DFT results

The (111) surface of Ba8BiZn4W3O24 in Pm-3m was studied in DFT-r2SCAN, where its specific surface energy equals 1.2 J m⁻².

Within DFT-r2SCAN, the K4Cu2Te2S (310) surface in #15 is found to have a specific surface energy of 0.2 J m⁻².

antiperovskite Ba3SnO in #221 was studied in the RPA on formation and cohesion (on r²SCAN's orbitals), where its E_coh (RPA) equals 3.84 eV per atom.

the cesium mercury tin sulfide Cs2HgSnS4 in #2 was studied in r²SCAN+rVV10, where its elongation ratio of the Wulff shape equals 1.26, its degree of flatness of the equilibrium particle shape equals 1.2, its percentage area of the main crystallographic form in the equilibrium habit equals 27 %, its Wulff-averaged surface energy equals 0.21 J m⁻², its formation energy at a particle size of 5 nm equals -0.810 eV per atom and its sphericity (Wulff construction) equals 0.86.

Ba8AuTa15O24(PO4)16 in #146 was studied in DFT-r2SCAN, where its volumetric mass density equals 5.59 g/cm³, its energy relative to the most stable decomposition products equals 16 meV/atom and its E_coh equals 6.33 eV per atom.

Na3Mg4CdOF11 in #6 was studied in DD-r²SCANH with spin-orbit coupling, where its DD-r²SCANH direct–fundamental gap difference Eg,dir − Eg equals 0.01 eV.

CsAl3Sb2Te2 in C2/c was studied in r²SCAN+rVV10, where its magnetization M equals 0.0 Bohr magnetons per atom.

Hf2BN in #187 was studied in DFT-r2SCAN, where its ΔHf equals -1.4 eV per atom.

Within DFT-r2SCAN, the cobalt nickel boride CoNi2B3 in #63 is found to have a shear modulus of 136 GPa and an E of 352 GPa.

EuMg11Si12O36 in #25 was studied in DFT-r2SCAN, where its shear modulus equals 119 GPa and its E equals 301 GPa.

Ba6Bi2Mg2Te5 in R-3m was studied in r²SCAN+rVV10, where its V/N equals 40 Å³/atom.

MgIn2Ti(BO3)4 in #2 was studied in DFT-HSE06, where its calculated bandgap equals 4.2 eV.

Within r²SCAN+rVV10, Cs7AsTe2 in P2/m is found to have a ΔHf of -0.9 eV per atom.

Within DFT-r2SCAN, AgIn5Hf2(BO3)8 in P-1 is found to have a r2SCAN electronic dielectric constant of 3.56.

A (01-15)-oriented surface of scandium titanium tantalum nitride Sc2TiTa2N5 in #166 was studied in DFT-r2SCAN, where its specific surface energy equals 2.0 J m⁻².

CdZn3In2Al2As4S4 in P1 was studied in DFT-r2SCAN, where its bulk modulus B0 equals 67 GPa.